DFT results

KTl2TbBr6 in R3 / HSE06 (remark: 4f levels left out) / theoretical direct gap Eg^dir 4.94 eV
Y6AlSi2 in Immm / r2SCAN / theoretical VBM–CBM gap 0.00 eV
Ag2BiPuSe4 in P2/m / r2SCAN / magnitude of the Pu spin magnetic moment with spin-orbit coupling 4.65 μ_B
MgNiPt2O6 in Cmmm / r2SCAN+U / electric field gradient Vzz at Mg 2.52 ×10²¹ V/m² / magnesium electric field gradient (EFG) asymmetry parameter 0.08 / abs(CQ) for Mg 12.1 MHz / highest ν_NQR(Mg) 3.63 MHz / electric field gradient Vzz at Ni -18.0 ×10²¹ V/m² / nickel electric field gradient (EFG) asymmetry parameter 0.03
CuTe2 in Pnnm / r2SCAN+rVV10 / E_form -0.02 eV atom⁻¹
HfTiSbAs in P6_3mc / r2SCAN / imaginary part of the dielectric constant due to interband transitions at 0.5 eV 54 / imaginary part of the dielectric constant due to interband transitions at 0.75 eV 40 / imaginary part of the dielectric constant due to interband transitions at 1 eV 33 / imaginary part of the dielectric constant due to interband transitions at 1.25 eV 24 / imaginary part of the dielectric constant due to interband transitions at 1.5 eV 21 / imaginary part of the dielectric constant due to interband transitions at 2 eV 17
La8Ge3Se4S in R-3m / r2SCAN+rVV10 / per-atom electron population of the occupied La(5d) states 2.0 / per-atom electron population of the occupied La(4f) states 0.2 / barycentre of the filled part of the La 4f band referenced to the Fermi energy -2.02 eV / per-atom electron population of the occupied Ge(4s) states 1.3 / barycentre of the filled part of the Ge 4s band referenced to the Fermi energy -7.59 eV / per-atom electron population of the occupied Ge(4p) states 3.0
ordered HgTe0.5Se0.5 in R3m / r2SCAN+rVV10 / average Bader volume of Hg 28.7 Å3 / average Bader volume of Te 38.0 Å3 / average Bader volume of Se 31.9 Å3
V2Ni5Pt5 in C2/m / r2SCAN / average partial charge on vanadium by Bader partitioning 1.35 e / average partial charge on nickel by Bader partitioning 0.13 e / average partial charge on platinum by Bader partitioning -0.68 e
PbOs(PO4)2 in C2/m / r2SCAN / per-atom electron population of the occupied Pb(6s) states 2.0 / occupied Pb 6s band center relative to the valence band maximum -6.92 eV / per-atom electron population of the occupied Pb(6p) states 0.7 / occupied Pb 6p band center relative to the valence band maximum -5.46 eV / per-atom electron population of the occupied Os(5d) states 5.7 / occupied Os 5d band center relative to the valence band maximum -3.80 eV
NaFe(SeO3)2 in Pnma / r2SCAN+U shifted to the HSE06 gap / refractive index along the a axis at 589 nm 1.94 / refractive index nb at 589 nm 2.08 / index of refraction for c-polarized light (589 nm) 2.02
YRuAl11 in C2/m / r2SCAN / spectral extent of optical hyperbolicity 0.00 eV / interband ε2 averaged over 800–2500 nm 73